Simulation summary

formula; symmetry; method; result
Sr2AgFe2N3; C2/c; DFT (r2SCAN); "electron effective mass along a direction 9° from [101] 0.43 m_0; electron effective mass along a direction 9° from [10−1] 1.8 m_0; electron mass parallel to the b-axis 2.5 m_0"
Zn2GeSiN4; P21; DFT (r2SCAN); "electron mass parallel to the b-axis 0.27 m_0; electron effective mass at 20° from the normal to the ab plane 0.28 m_0; effective electron mass at 20° to the a direction 0.28 m_0"
LiGeBr3; R3c, No. 161; r2SCAN+rVV10; "electron eff. mass (ab plane) 1.1 m_0; electron effective mass along c 0.82 m_0"
LaSnF5; C2/c; DFT (r2SCAN); "electron effective mass along c 0.93 m_0; electron mass parallel to the b-axis 1.4 m_0"
Cs2AgZn(SCN)5; Pmn2_1, No. 31; DFT (r2SCAN); "electron effective mass m_e* along the a direction 1.0 m_0; electron effective mass along c 2.4 m_0; electron mass parallel to the b-axis 3.1 m_0"
Ca3MgBr8; R-3m, No. 166; r2SCAN+rVV10; "electron eff. mass (ab plane) 0.42 m_0; electron effective mass along c 0.91 m_0"
Ba2SrReO6; R-3; DFT (r2SCAN); "electron eff. mass (ab plane) 4.4 m_0; electron effective mass along c 1.5 m_0"
CaMn2F6; P42/mnm; r2SCAN+U; "electron eff. mass (ab plane) 0.58 m_0; electron effective mass along c 0.55 m_0"